Simulation summary

formula  system  method  remark  C_Q(¹⁷O) [MHz]
a-InGaZnO4  O atom (bonded to 1 Ga and 3 Zn; 2.39 Å from the defect) at interstitial H (charge +1; as a hydroxyl; nearest metals Zn at 2.3 Å, Zn at 2.3 Å, Zn at 2.5 Å, In at 2.6 Å and Ga at 2.9 Å)  LAK on r²SCAN geometries  such values missed their lab check; a learned potential made the glass  -1.45